formula & case & functional & remark & ω(O-H), harmonic stretch [cm-1] & bond length d(O-H) [Å] & QTAIM charge of H [e] \\
\hline
H interstitial defect in a low-density amorphous InGaZnO4 network (4.75 g cm⁻³) & charge state +1, H forms a hydroxyl on an O with two In neighbours (2.05, 2.14 Å), nearest other O 1.63 Å from H & DFT (r2SCAN) & a learned potential made the glass; this method's wavenumbers just missed their lab check & 3108 & 0.994 & 0.63 \\
interstitial H in amorphous In-Ga-Zn oxide (In:Ga:Zn = 3:2:1) & charge -1, as a hydroxyl whose O is bonded to Ga at 2.02 Å, Zn at 2.19 Å, In at 2.34 Å, with the next O 2.28 Å from H & DFT (r2SCAN) & a learned potential made the glass; this method's wavenumbers just missed their lab check & 3618 & 0.973 & 0.60 \\
amorphous indium gallium zinc oxide (In:Ga:Zn = 5:1:6 in atomic ratio) with interstitial hydrogen & in charge state +1, bonded as H–O(Zn)(In)2 with O–Zn 2.03 Å and O–In 2.25, 2.33 Å, next O 2.41 Å from H & DFT (r2SCAN) & a learned potential made the glass; this method's wavenumbers just missed their lab check & 3648 & 0.971 & 0.57 \\
amorphous indium gallium zinc oxide (In:Ga:Zn = 1:3:2 in atomic ratio) with interstitial hydrogen & in charge state -1, bonded as H–O(Zn)(In)2 with O–Zn 2.13 Å and O–In 2.24, 2.31 Å, next O 2.28 Å from H & DFT (r2SCAN) & a learned potential made the glass; this method's wavenumbers just missed their lab check & 3622 & 0.974 & 0.59 \\
interstitial H in non-crystalline In-Zn oxide of metal ratio In:Zn = 1:3 & q = +1, hydroxyl, d(O–Zn) = 1.98, 2.33 Å, d(O–In) = 2.17 Å, d(H···O) = 1.75 Å to the next O & DFT (r2SCAN) & a learned potential made the glass; this method's wavenumbers just missed their lab check & 3117 & 0.996 & 0.61 \\
hydrogen interstitial in a-In2O3 & charge state -1, H forms a hydroxyl on an O with two In neighbours (2.24, 2.27 Å), nearest other O 2.04 Å from H & DFT (r2SCAN) & a learned potential made the glass; this method's wavenumbers just missed their lab check & 3386 & 0.985 & 0.59 \\
amorphous indium tin zinc oxide (In:Sn:Zn = 3:1:2 in atomic ratio) with interstitial hydrogen & charge state -1, OH group bound to Sn (2.13 Å) and In (2.17 Å) through O, H···O distance to the next O 1.71 Å & DFT (r2SCAN) & a learned potential made the glass; this method's wavenumbers just missed their lab check & 3120 & 0.995 & 0.62 \\
interstitial H in amorphous Ga-Zn oxide (Ga:Zn = 1:2) & charge -1, as a hydroxyl whose O is bonded to Ga at 1.85 Å, Zn at 1.97 Å, with the next O 1.58 Å from H & DFT (r2SCAN) & a learned potential made the glass; this method's wavenumbers just missed their lab check & 2797 & 1.010 & 0.63 \\
interstitial H in amorphous In-Ga oxide (In:Ga = 1:2) & charge -1, as a hydroxyl whose O is bonded to In at 2.10 Å, In at 2.15 Å, with the next O 1.76 Å from H & DFT (r2SCAN) & a learned potential made the glass; this method's wavenumbers just missed their lab check & 3405 & 0.979 & 0.61 \\
interstitial H in amorphous In-Ga-Zn oxide (In:Ga:Zn = 4:2:3) & charge +1, as a hydroxyl whose O is bonded to Ga at 1.89 Å, Zn at 1.93 Å, with the next O 1.77 Å from H & DFT (r2SCAN) & a learned potential made the glass; this method's wavenumbers just missed their lab check & 3158 & 0.995 & 0.62 \\
interstitial H in non-crystalline In-Ga oxide of metal ratio In:Ga = 1:5 & charge state +1, OH group bound to Ga (1.84 Å) and In (2.15 Å) through O, H···O distance to the next O 1.71 Å & DFT (r2SCAN) & a learned potential made the glass; this method's wavenumbers just missed their lab check & 3287 & 0.987 & 0.61 \\
interstitial H in non-crystalline Ga-Zn oxide of metal ratio Ga:Zn = 2:1 & charge state -1, H forms a hydroxyl on an O with two Ga neighbours (1.86, 2.00 Å), nearest other O 2.19 Å from H & DFT (r2SCAN) & a learned potential made the glass; this method's wavenumbers just missed their lab check & 3516 & 0.979 & 0.63 \\